| Compound | Space group | Case | Functional | Remark | Result |
|---|---|---|---|---|---|
| h-BN | P6<sub>3</sub>/mmc | Mg on the B site, spin state with total moment 1 μB for defect charge 0 and 0 μB for defect charge -1 | HISS + one-dimensional multiphonon theory with HSE06 coupling | it has rearranged away from the named sites; from an extrapolated curve; other routes probably dominate; such values missed their lab check badly, and real capture can be far faster | hole trapping cross-section at 300 K, direct multiphonon mechanism, trap charge -1 before capture 8.8e-18 cm² |
| AlMe2(OiPr) adsorbed on bare Cu2O(111) | - | intact molecule, surface coverage 0.81 nm^-2 | rev-vdW-DF2//r2SCAN+rVV10 | not checked against measurements; counts from the monomer, though the vapour can be largely dimers; at best metastable, as a reacted form is lower in r2SCAN+rVV10 | E<sub>ad</sub> (negative values indicate attraction to the surface) -2.62 eV |
| substitutional Rh (Si site, 1.4 Å deep) in Si-terminated RhSi(011) (MnP prototype) | - | cell edges b₀ < a₀ < c₀ | r2SCAN+rVV10 on rescaled rev-vdW-DF2 geometries | the same calculation in rev-vdW-DF2 missed its lab check on pure metals | ΔE<sub>sub</sub> (Rh from Rh(s), Si to Si(s)) 3.07 eV; seg. energy (ref. like site at depth 4.2 Å, negative favors this site) -0.47 eV |
| ZnInGaO<sub>4</sub> | R3m | B on the In site, q=+3, 1 unpaired electron, B off its site, ordered cell, phonon–free-carrier scattering off, defect density 1×10²⁰ cm⁻³, directional average | r2SCAN + T-matrix and Boltzmann transport | this method missed its lab check on dopants that give free carriers; the defect's scattering is probably a little low; leaves out scattering by the defect's spin or reorientation; the real, disordered material conducts heat much less well | κ<sub>L</sub> (300 K, boundary MFP 20 nm) 4.23 W/(m K); κ<sub>L</sub> (300 K, boundary MFP 100 nm) 6.40 W/(m K); κ<sub>L</sub> (300 K, boundary MFP 1000 nm) 9.86 W/(m K) |
| amorphous GaZnO_x (Ga/Zn = 1/2) | - | Zn atom (bonded to 4 O at 1.94 to 2.05 Å), quenched, defect-free, sample ID 7 | r²SCAN | such values missed their lab check; a learned potential made the glass | ⁶⁷Zn NQCC (C_Q) -16.5 MHz; EFG tensor asymmetry 0.23 |
| aqueous species Zn(C<sub>10</sub>H<sub>12</sub>N<sub>2</sub>O<sub>8</sub>)(OH)³⁻ | - | distorted octahedral, singlet, ligand bound by 2 amine N and 3 carboxyl O; ligand, in any protonation state: ethylenediaminetetraacetate | ωB97M-V/SMD//B3LYP-D4 with no outer waters | - | E(HOMO) -8.576 eV; LUMO level (possibly a diffuse orbital) 0.825 eV; gas-to-solution transfer energy (continuum solvent model) -1474.1 kJ/mol; dipole moment in the center-of-mass frame 13.90 D |
| O_C + H near the 4H-SiC/SiO<sub>2</sub> interface (polar faces) | - | distance from interface 1 4.2 Å, within 4H-SiC, (0001) Si-face in contact with SiO<sub>2</sub> | HISS | one site in one model; one charge is only metastable; the same calculation in HSE06 missed its lab check | thermodynamic transition level ε(+2/+1) relative to the 4H-SiC valence band maximum -0.93 eV |
| bare Si0.5Ge0.5(100), with buckled dimers (p(2×2)) | - | C atom (in C4H10Ga; bonded to 2 H, C and Ga; one of 2 alike) of reacted GaEt3 (split into C4H10Ga (on Ge) and C2H5 (on Si)), coverage 0.82 per nm² | HSE06 ΔSCF on r2SCAN+rVV10 geometries | not checked against measurements; one random arrangement of the alloy; other products may be lower | C 1s binding energy shift referenced to C bonded to 2 H, C and Ga in gaseous triethylgallium -0.72 eV |